Calculated properties

HSE gives the (100) surface of Pb2ZrTiO6 [I4mm] (ending in 2 O over Pb2ZrTiO2, from the bulk band edges) an IP of 5.27 eV. HSE gives the (111) surface plane of TaGaO4 [C2/m] (outermost layer O, subsurface TaO and Ga, from the bulk band edges) an IP of 8.35 eV. HSE predicts that the (011) surface plane of orthorhombic Mo3Y2O12 [Pbcn] (outermost layer O (out of 3 O), subsurface O, MoO, O, O, O, 2 O (out of 3 O) and O, from the bulk band edges) has an IP of 9.37 eV. HSE predicts that the (010) surface plane of Rb4P2S6·6H2O [P21/c] (outermost layer RbO, subsurface SH2, from the bulk band edges) has an IP of 5.54 eV. HSE gives the (01-12) surface plane of WMg3O6 [R-3] (outermost layer MgO2, subsurface Mg, from the bulk band edges) an IP of 7.05 eV. r²SCAN gives the (001) surface plane of Bi2BaF8 [C2/m] (outermost layer half a plane of BaF2, subsurface F, from the bulk band edges) an IP of 6.76 eV. r²SCAN gives the (001) surface of KNaNdNbO5 [P4/nmm] (ending in half a plane of K over O, from the bulk band edges) (remark: 4f levels left out) an IP of 4.33 eV. r²SCAN+U predicts that the (013) surface of BaNd2CoO5 [Immm] (ending in O over O and Nd, from the bulk band edges) (remark: 4f levels left out) has an IP of 3.98 eV. HSE predicts that the (110) surface plane of ordered Hg0.75Zn0.25S [P-43m] (outermost layer HgZnS2, subsurface S, from the bulk band edges) has an IP of 6.23 eV. r²SCAN predicts that the (11-20) surface plane of wurtzite CuH (outermost layer CuH, subsurface CuH, from the bulk band edges) has an IP of 4.52 eV. HSE gives the (010) surface plane of NiAgF5 [C2/c] (outermost layer half a plane of F, subsurface 3 F, from the bulk band edges) an IP of 9.65 eV. r²SCAN predicts that the (001) surface of Ca2MgWO6 [P21/c] (ending in half a plane of Ca2O2 over 2 O, from the bulk band edges) has an IP of 4.97 eV. r²SCAN gives the (001) surface of Zn2SnSiP4 [I-4] (ending in half a plane of ZnSn over 2 P, from the bulk band edges) an IP of 4.78 eV. r²SCAN+rVV10 gives the (01-18) surface of CuPt-ordered In2AsP [R3m] (ending in In2AsP over In2AsP, from the bulk band edges) an IP of 5.16 eV. r²SCAN predicts that the (001) surface plane of CrBiO4F [C2/m] (outermost layer O, subsurface CrO, from the bulk band edges) has an IP of 8.59 eV. r²SCAN+rVV10 gives the (01-18) surface plane of CdHgSeS [R3m] (outermost layer CdHgSeS, subsurface CdHgSeS, from the bulk band edges) an IP of 5.55 eV.